First-principles data

When ZrFeOs2B2 [Cmmm] (spins 120° spiral) is calculated with r2SCAN meta-GGA, the density of electronic states g(E) within roughly 0.4 eV on either side of the Fermi level is 0.433 states/eV per atom and the maximum site-projected spin moment is 2.013 μB.

We ran rMGGAC on ordered NiS0.5Se0.5 [P-4m2] (remark: doubtful: the run may have ended in a false, metastable or unconverged electronic or spin state) and found that its density of electronic states g(E) within roughly 0.4 eV on either side of the Fermi level is 0.567 states/eV per atom.